Computed values

LaMgCd2 (Fm-3m) / DFT-r2SCAN / ε_2^inter(3 eV) 10 / ε_2^inter(5 eV) 5.3
orthorhombic BaSr intermetallic (Cmmm) / DFT-r2SCAN / abs. cross section per particle volume (small sphere in water, 400–700 nm) 60 μm²/μm³ / abs. cross section per particle volume (small sphere in water, 700–1350 nm) 10 μm²/μm³
NaAuSn (Pnma) / DFT-r2SCAN / 5d-projected electron count per Au site in the occupied bands 9.7 / normalized first moment of the occupied Au 5d projected density of states about E_F -4.87 eV / 5s-projected electron count per Sn site in the occupied bands 1.6 / normalized first moment of the occupied Sn 5s projected density of states about E_F -7.33 eV / 5p-projected electron count per Sn site in the occupied bands 3.0 / normalized first moment of the occupied Sn 5p projected density of states about E_F -2.86 eV
orthorhombic NaCePd2In4 intermetallic (Amm2) / DFT-r2SCAN / shortest Pd–In distance 2.74 Å / shortest Na–Pd distance 2.86 Å / shortest Ce–Pd distance 2.87 Å